First-principles data

MgLaCu<sub>2</sub>Ge<sub>2</sub> in P-3m1, no. 164 by SCAN => computed bandgap 0.00 eV
NiPt<sub>5</sub>Rh<sub>2</sub> in I4/mmm, no. 139 by PBEsol+DMFT => computed bandgap 0.00 eV
MnFe<sub>2</sub>Pt<sub>3</sub> in P2/m, no. 10, fixed MnFe<sub>2</sub>Ni<sub>3</sub> cell by PBEsol (remark: doubtful) => computed bandgap 0.00 eV
InGa7P8 in R3m by SOGGA => computed bandgap 1.11 eV
Hg<sub>4</sub>SnS<sub>4</sub>Te in R3m, no. 160 by PBEsol => computed bandgap 0.00 eV
La<sub>2</sub>Ag<sub>2</sub>SiGa in P3m1, no. 156 by r²SCAN+SOC => computed bandgap 0.00 eV
SrTiO3 in R-3, +3% biaxial strain in the (10-10) plane by HSE06 => computed bandgap 5.22 eV [measured: unstrained SrTiO3 (cubic perovskite, Pm-3m): band gap 3.3 eV (indirect, approximate)]
Sc<sub>3</sub>PtZn<sub>2</sub> in P-3m1, no. 164 by optB86b-vdW => computed bandgap 0.00 eV
ordered In<sub>0.75</sub>Al<sub>0.25</sub>P<sub>0.25</sub>As<sub>0.75</sub> in Pmm2, no. 25, P = 1 GPa by HSE06 => computed bandgap 1.12 eV
Rb<sub>2</sub>SeCl<sub>6</sub> in Fm-3m, no. 225 by HSE06 => computed bandgap 3.25 eV
Ga<sub>2</sub>InNSb<sub>2</sub> in Imm2, no. 44 by HSE06 => computed bandgap 0.00 eV
Ge<sub>3</sub>S<sub>5</sub>Se in Cm, no. 8, +2% (001) biaxial strain by HSE06 => computed bandgap 0.99 eV